[r²SCAN+rVV10] InAs(110) clean surface, reaction H2S(g) → SH* + H* (dissociative adsorption; SH goes to the In atom and H to the As atom) at two bonded surface atoms (bare In and bare As), 1.57 nm² surface cell: transition-state Bader charge of the reacting As atom = -0.67 e, transition-state Bader charge of the reacting In atom = 0.89 e, transition-state Bader charge of the reacting S atom = -0.34 e, transition-state Bader charge of the reacting H atom = 0.07 e
[r²SCAN+rVV10] bare (110) face of AlAs, reaction Te(C2H5)2(g) → TeC2H5* + C2H5* (dissociative adsorption; TeC2H5 goes to the As atom and C2H5 to the Al atom) at two bonded surface atoms (bare Al and bare As), 1.36 nm² supercell (remark: charges from the smooth valence density): transition-state Bader charge of the reacting arsenic atom = -1.65 e, transition-state Bader charge of the reacting aluminum atom = 2.00 e, transition-state Bader charge of the reacting tellurium atom = 0.06 e, transition-state Bader charge of the reacting carbon atom = -0.48 e